Computed values

GaAlNAs [Pm, No. 6] by r2SCAN+D3(BJ) → D(E) averaged from about 0.4 eV below to about 0.4 eV above E_F 0.024 states/eV per atom
HgMgSeTe(11-20) surface [R3m, No. 160], thickness t = 6.7 Å by PBE+D3(BJ) → ionization potential (IP) 5.2 eV
Hf3ZrO8 [P-42m], neutral Hf interstitial, 24-atom cell, from the pure elements by PBEsol (remark: doubtful: it includes the strain energy of another functional's geometry) → energy of formation 3.1 eV
WMo3S5Se3 [Pm, No. 6], neutral Se monovacancy (V_Se) (next to 2 Mo and 1 W), 24-site supercell, all Δμ = 0 relative to the elemental phases by PBE+D3(BJ) → energy of formation 2.9 eV
Sc2ZnAl [Fm-3m], neutral Sc vacancy, 32-atom cell, from the pure elements by PET-MAD-S 1.6 (machine-learned potential) → energy of formation 2.3 eV
NiAuSn8(010) surface [C222, No. 21], thickness t = 11.4 Å by r2SCAN → electron work function 4.2 eV
ordered In0.5Al0.5Sb [P3m1, No. 156], neutral In antisite on the Al site (In_Al), 36-site supercell, all Δμ = 0 relative to the elemental phases by PBEsol → energy of formation 0.1 eV
ordered W0.5Mo0.5N(100) surface [Pnnm, No. 58], thickness t = 7.4 Å by PBE → D(E) averaged from about 0.2 eV below to about 0.2 eV above E_F 0.428 states/eV per atom
ordered PdSi0.25Ge0.75 [I4mm, No. 107] by PBE → volume per atom 16 Å³ per atom
K4SnI6 [Pbam, No. 55] by PBE → effective mass of electrons 0.88 m₀
Ti2PdAu [Pmm2], Ga substituting for Au, 12.5% Ga by PBEsol → lattice parameter a 2.752 Å, b 4.612 Å, lattice parameter c 4.894 Å, average of the 12 shortest interatomic distances from the doping site 2.781 Å, lattice volume change on a per-atom basis -0.528 %
In3NPAs [P3m1, No. 156], neutral N monovacancy (V_N), 24-site supercell, all Δμ = 0 relative to the elemental phases by LDA → energy of formation 0.4 eV
Fe2Co4Ni, film with its surfaces parallel to the (100) planes, thickness ≈ 10 Å, indices referred to the ordered cell by PBEsol → net magnetic moment μ 1.8 μB per atom
TiHfCN [R-3m, No. 166], B-for-C substitution (B_C), doped with 12.5% boron by PBEsol → D(E) averaged from about 0.4 eV below to about 0.4 eV above E_F 0.315 states/eV per atom
V3SnO8 [Immm, No. 71] by CHGNet 0.3.0 (machine-learned potential) → volume per atom 11 Å³ per atom
CdHgSeTe [P3m1, No. 156], neutral Hg monovacancy (V_Hg), 36-site supercell, all Δμ = 0 relative to the elemental phases by PET-MAD-S 1.6 (machine-learned potential) → energy of formation 1.8 eV